Simulation summary

| Compound | Space group | System | Functional | Remark | Result |
|---|---|---|---|---|---|
| non-crystalline In–Ga–Zn oxide with [In]:[Ga]:[Zn] = 5:1:3 | - | O atom (bonded to 4 In; 3.77 Å from the defect) at an O vacancy with one H 2.4 Å away (charge -1; as H on metal; the missing O was bonded to 2 In, 1 Ga and 1 Zn; the metals nearest to the vacant site are In at 1.5 Å, In at 1.8 Å, Zn at 2.6 Å, Ga at 2.9 Å and Zn at 3.7 Å) | HSE06 on r2SCAN geometries | such values missed their lab check; a learned potential made the glass; it may ionize in a larger cell; metals trap two of the electrons, and in HSE06 such forms are almost never as stable as charge +1; the sign means little, as η is near 1 | quadrupole coupling C_Q of ¹⁷O -2.48 MHz |
| non-crystalline In–Ga–Zn oxide with [In]:[Ga]:[Zn] = 4:1:1 | - | O atom (neighbours In at 2.09 Å (which has 4 O), In at 2.14 Å (5 O), In at 2.19 Å (5 O), In at 2.29 Å (6 O); 2.28 Å from the defect) at an O vacancy (charge +2; the missing O was bonded to 4 In; nearest metals In at 2.2 Å, In at 2.4 Å, In at 2.5 Å, In at 2.7 Å and In at 3.6 Å) | r2SCAN | such values missed their lab check; a learned potential made the glass; the sign means little, as η is near 1 | quadrupole coupling C_Q of ¹⁷O 2.09 MHz; field-gradient asymmetry η 0.97 |
| RuCl(CO) adsorbed on the Al/Ru-terminated RuAl(110) surface | - | - | optB88-vdW//rev-vdW-DF2 | the same calculation in rev-vdW-DF2 missed its lab check | formation energy (against Ru(s), CH4(g), H2O(g), HCl(g) and H2(g)) 0.50 eV |
| gas-phase protolysis NiH(tmeda)Cl + H2 → NiH2(tmeda) + HCl | - | tmeda: tetramethylethylenediamine | collision-limit rate theory on ωB97M-V//ωB97X-D3(BJ) | this method missed its lab check on rates; no saddle was found, and the real rate may be far lower; a ground state's spin is unsure; needs a change of spin, so may be far slower | log10 of an upper bound on the rate constant in cm³ molecule⁻¹ s⁻¹ (100 °C, triplet path, high-pressure limit) -28.1; log10 of an upper bound on the rate constant in cm³ molecule⁻¹ s⁻¹ (200 °C, triplet path, high-pressure limit) -24.1; log10 of an upper bound on the rate constant in cm³ molecule⁻¹ s⁻¹ (300 °C, triplet path, high-pressure limit) -21.4; log10 of an upper bound on the rate constant in cm³ molecule⁻¹ s⁻¹ (400 °C, triplet path, high-pressure limit) -19.6 |
| HfZrO4 (HZO) | #7 | (Y_Zr + H_i) complex, polar orthorhombic phase, Hf and Zr in alternate (001) planes, charge -2, atom: Hf with 1 H at 2.01 Å and 7 O at 2.02 to 2.26 Å, 2.0 Å from the defect | HSE06 ΔSCF on r2SCAN geometries | such values missed their lab check, which had only other elements; the frozen core may make Hf's shifts 10 to 20% too large | core-level Hf 4f binding-energy shift (relative to the perfect crystal) -0.60 eV |
| Ge(001)-2×1 surface without adsorbates | - | band of the rock of BH2 bonded to two Ge (mixed with the bend of GeH bonded to B and two Ge; one mode per cell) at the reacting site after the step BH3(g) → BH2* + H* (at the two atoms of one dimer (bare Ge and bare Ge)), 2.6 nm² cell | rev-vdW-DF2 | not checked against measurements; other bonds also changed, which the equation doesn't show; the product may have lower forms | infrared intensity (per cell, field normal to the surface) 0.0 km/mol |
| diffusion of the pair of substitutional Si and a vacancy on Al sites along the coincidence interface of Al-terminated θ-CuAl2(001) with O-terminated α-quartz SiO2(0001) | - | matched at 3:5 surface cells, rotated by 15°, SiO2 strained by 3.5% and -0.4% | PBEsol | the same calculation in r2SCAN missed its lab check; an idealized interface; a path might leave an antisite behind; may depend on the cell's width | migration barrier (along [010]) 1.85 eV; migration barrier (along [-100]) 1.85 eV; migration barrier in the easiest direction minus the bulk's 1.07 eV; migration barrier in the easiest direction minus the bulk's, plus the segregation energy -0.45 eV |
| F-bearing amorphous SiO2, rearranged | - | one impact of a neutral 35 eV Ar atom, incident along the normal, aimed at a point 0.1 Å from the highest atom, which is F, on a line that passes 0.10 Å from F 0.8 Å above the top and 1.02 Å from Si 0.4 Å below the top, slab at 0 K | r2SCAN | not checked against measurements; a longer run might end differently; the slab is thin for this impact; one trajectory, not a mean; a learned potential made the glass | lasting energy change (of the relaxed slab and whatever left it, at rest, over the untouched slab and the free projectile) 4.72 eV |